First-principles data

r²SCAN+U gives triclinic MnCrO3 (#2) a field gradient Vzz (Mn) of -2.50 ×10²¹ V/m², a field gradient's asymmetry (Mn) of 0.49, a quadrupole coupling size (Mn) of 19.9 MHz, a highest NQR line (Mn) of 5.73 MHz, a field gradient Vzz (Cr) of -0.97 ×10²¹ V/m² and a field gradient's asymmetry (Cr) of 0.82.
r²SCAN+rVV10 gives triclinic KSb2Se4 (#2) an elastic constant (C44) of 23.0 GPa, an elastic constant (C55) of 8.2 GPa, an elastic constant (C66) of 12.7 GPa, an elastic constant (C14) of -1.8 GPa, an elastic constant (C15) of -2.7 GPa and an elastic constant (C16) of 10.9 GPa.